DFT results

| Crystal | Symmetry | Functional | Electron effective mass [m_e] |
|---|---|---|---|
| Cs₂NaAuO | P4/mmm | PBEsol+D3 | 0.24 |
| CaCd₂Zn₂Se₅ | R3m | LDA | 0.08 |
| LuAuO2 | P63/mmc | r²SCAN | 0.61 |
| ordered Rb₀.₅K₀.₅MgSb | P4mm | r²SCAN | 0.29 |
| Cd3InGa2Sb3S3 | Cm | HSE | 0.10 |
| K₂Na₂HfTe₄ | C222 | GGA-PBEsol | 1.10 |
| Pb₂GeSeTe₂ | Imm2 | HSE | 0.15 |
| Cu4TiTe2S2 | Fmm2 | HISS | 0.61 |
| K2VMnF6 | Fm-3m | GGA-PBEsol | 0.53 |
| BeCd₂ZnTe₄ | I4̄ | r²SCAN | 0.13 |
| AgInGa₄TeS₃Se₄ | Cm | GGA-PBEsol | 0.13 |
| MgGa₂SnN₄ | I4̄2m | LDA | 0.15 |